Simulation summary

## W4AlGe [I422]
SCAN+rVV10 results
volume: 15 Å³/atom

## MnSi4 [Im-3m], on the lattice of MnGe4
PBEsol results
mean distance to the nearest neighbour: 2.435 Å
mean distance from the Si site to its 2 nearest neighbours: 2.435 Å

## ScGaAl [Pmma]
r²SCAN+SOC results
energy of formation: -0.6 eV/atom

## HgSb2Se2Cl2 [C2/m], +1.6% biaxial strain in the (001) plane
HSE06 results
computed smallest direct gap: 1.456 eV